MgPt2Ta (space group P4/mmm, #123)
functional: rev-vdW-DF2
DOS within ~0.2 eV of EF: 0.366 states/eV per atom
Fermi velocity averaged over the Fermi surface: 6.443 10⁵ m/s

Au2BaMgZn (100) (space group I-4m2, #119), 6.5 Å thin film
functional: DFT-LDA
DOS within ~0.2 eV of EF: 0.434 states/eV per atom

kotulskite (PdTe) (space group P63/mmc), (10-10) surface, 7.2 Å film
functional: r2SCAN meta-GGA
remark: doubtful
DOS within ~0.2 eV of EF: 0.489 states/eV per atom

MoNi4 (space group I4/m)
functional: DFT (PBEsol)
DOS within ~0.2 eV of EF: 1.030 states/eV per atom

Cu5Pd7, (100)-oriented slab, film thickness ca. 7 Å, Miller–Bravais indices {10-10} in the hexagonal parent, Ni substitution at the outermost Cu positions
functional: DFT (PBEsol)
DOS within ~0.2 eV of EF: 1.383 states/eV per atom
spin polarization near EF: -37.88 %
largest on-site spin moment: 0.863 Bohr magnetons

GeMoZr (100) (space group Pnma, #62), 14.0 Å thin film
functional: SCAN+rVV10
DOS within ~0.2 eV of EF: 0.545 states/eV per atom

Mg4ZnSn3 (space group P4/mmm), (110) surface, 4.5 Å film
functional: HSE06 hybrid DFT
remark: doubtful
DOS within ~0.2 eV of EF: 0.379 states/eV per atom

CoSb2Y (space group P4/nmm, #129)
functional: r2SCAN meta-GGA
DOS within ~0.2 eV of EF: 0.481 states/eV per atom
spin polarization near EF: -18.85 %
largest on-site spin moment: 1.213 Bohr magnetons

MoSe6TaW (space group Cm, #8), ultrathin sheet, 1 layer thick
functional: r2SCAN+D3(BJ)
DOS within ~0.2 eV of EF: 0.439 states/eV per atom

AuBi2Ni (10-10) (space group P-3m1, #164), 11.3 Å thin film
functional: r2SCAN meta-GGA
DOS within ~0.2 eV of EF: 0.475 states/eV per atom

CMoTi, (11-20)-oriented slab, approximately 8 Å thick
functional: optB88-vdW
DOS within ~0.2 eV of EF: 0.847 states/eV per atom

Ge3MgSr (space group Cmcm, #63)
functional: DFT-LDA
DOS within ~0.2 eV of EF: 0.331 states/eV per atom

BaBi3 (111) (space group Pm-3m, #221), 8.8 Å thin film
functional: HSE06 hybrid DFT
remark: doubtful
DOS within ~0.2 eV of EF: 0.510 states/eV per atom

TiMnSb (space group Pnma), (010) surface, 3.8 Å film
functional: r2SCAN meta-GGA
remark: doubtful
DOS within ~0.2 eV of EF: 0.366 states/eV per atom
spin polarization near EF: -99.85 %
largest on-site spin moment: 3.977 Bohr magnetons

ScGa (space group Cmcm), (100) surface, 11.9 Å film
functional: r2SCAN+SOC
DOS within ~0.2 eV of EF: 0.909 states/eV per atom

Fe3AlGe (space group R-3m), (10-11) surface, 16.8 Å film
functional: DFT (PBEsol)
DOS within ~0.2 eV of EF: 0.603 states/eV per atom
spin polarization near EF: -28.06 %
largest on-site spin moment: 2.079 Bohr magnetons